LC-ωPBE-D3(BJ)/SMD//B3LYP-D4 with no outer waters run on aqueous conversion of [Y(H3SiO4)(H2O)7]²⁺ (dodecahedral, singlet, ligand bound by 1 O, protonated at O ×3) to [Y(H3SiO4)(H2O)8]²⁺ (tricapped trigonal prismatic, singlet, ligand bound by 1 O, protonated at O ×3), balanced by liquid water; ligand, in any protonation state: silicate (remark: not checked against measurements) finished: standard Gibbs energy change at 25 °C = 33.9 kJ/mol
PBE0-D3(BJ) run on the gas-phase reaction B(OtBu)3 → B(OH)(OtBu)2 + Me2C=CH2 finished: magnitude of the transition state's imaginary frequency = 1368 cm-1, C-H distance in the transition state (breaking bond) = 1.270 Å, O-C distance in the transition state (breaking bond) = 2.208 Å, O-H distance in the transition state (forming bond) = 1.376 Å
HSE06 on r2SCAN geometries run on amorphous indium gallium zinc oxide with an atomic ratio of In:Ga:Zn = 3:2:1, O atom (bonded to 3 In and 1 Ga at 1.87 to 2.27 Å), quenched sample no. 1, free of defects (remark: such values missed their lab check; a learned potential made the glass; the sign means little, as η is near 1) finished: quadrupole coupling C_Q of ¹⁷O = -3.46 MHz
a collision-limit estimate on r2SCAN-D4//PBE0-D3(BJ) run on gas-phase reaction Ag(hfac)(vtms) → Ag(hfac) + SiMe3(vinyl), hfac: hexafluoroacetylacetonato, vtms: vinyltrimethylsilane (remark: not checked against measurements) finished: log10 of an upper bound on the high-pressure rate constant in s⁻¹ (200 °C) = 2.3, log10 of an upper bound on the high-pressure rate constant in s⁻¹ (300 °C) = 5.4, log10 of an upper bound on the high-pressure rate constant in s⁻¹ (400 °C) = 7.5
ωB97M-V/SMD//B3LYP-D4 with no outer waters run on aqueous [VOF4(OH)]²⁻, octahedral, singlet finished: intrinsic atomic orbital charge on V = 1.60 e, mean intrinsic atomic orbital charge per F ligand = -0.66 e, intrinsic atomic orbital charge on the oxo ligand = -0.51 e, intrinsic atomic orbital charge on the hydroxide ligand = -0.43 e, intrinsic atomic orbital charge on the most positive H = 0.386 e
B3LYP-D4/C-PCM run on reaction in which solvent water hydrolyzes the Ge–N bond of a Ge(OH)3-NHGe(OH)3 cluster mimicking an oxidized germanium nitride surface, associative route in pure H₂O, 3 explicit waters in addition to the reactants (remark: this method missed its lab check) finished: Gibbs energy rise at 25 °C (between the two points that set ωB97M-V's barrier) = 46.2 kJ/mol
rev-vdW-DF2//r2SCAN+rVV10 run on otherwise H-covered Si(001)-2×1, reaction SiH3* + H* → SiH2* + H2(g) (elimination from an adsorbed fragment; the group's H leaves with the other site's H, and its Si atom bonds to that site) at neighbouring atoms of two dimers in one row (Si-SiH3 and Si-H), 2.36 nm² cell (remark: not checked against measurements) finished: activation barrier = 2.97 eV, reverse barrier (from the adsorbed products) = 1.90 eV
DFT (r2SCAN) run on fcc copper, Ag-vacancy complex (Ag_Cu–V_Cu), lowest-energy structure on the migration pathway (remark: the same calculation in PBEsol missed its lab check) finished: relaxation volume = 2.1 Å³
r2SCAN+rVV10 run on adsorbed NbCl5 on the hydroxylated (-111) surface of monoclinic HfO2, with 2.3 terminal and 2.3 bridging OH groups per nm², non-dissociative adsorption, θ = 0.76 nm⁻² (remark: not checked against measurements; a bond of the surface opens) finished: adsorption energy (negative if bound) = -2.92 eV
HSE06 on r2SCAN geometries run on amorphous indium gallium zinc oxide with an atomic ratio of In:Ga:Zn = 1:2:1, O atom (bonded to 2 In, 1 Ga and 1 Zn; 3.13 Å from the defect) at an O vacancy (charge +2; the missing O was bonded to 1 In and 2 Ga; nearest metals In at 1.8 Å, Ga at 2.1 Å, Ga at 2.9 Å, Zn at 3.2 Å and Ga at 3.3 Å) (remark: such values missed their lab check; a learned potential made the glass) finished: quadrupole coupling C_Q of ¹⁷O = 2.25 MHz
DFT (r2SCAN) run on amorphous InGaZnO4 (cooled at 270 K/ps), In atom (bonded to 6 O; to 5 O without the defect; 3.84 Å from the defect) at an O vacancy holding two H (charge 0; as two H on metals; the missing O was bonded to 2 In and 1 Ga; nearest metals Ga at 1.8 Å, In at 2.3 Å, Zn at 2.8 Å, In at 2.9 Å and Zn at 3.5 Å) (remark: such values missed their lab check, which had only other elements; a learned potential made the glass; includes a lasting rearrangement of the glass) finished: quadrupole coupling C_Q of ¹¹⁵In = 196 MHz, field-gradient asymmetry η = 0.76
r2SCAN-D4//PBE0-D3(BJ) run on gas-phase reaction AlF3(NH3) → AlF3 + NH3 (remark: this method missed its lab check) finished: bond dissociation enthalpy at 298 K = 168.8 kJ/mol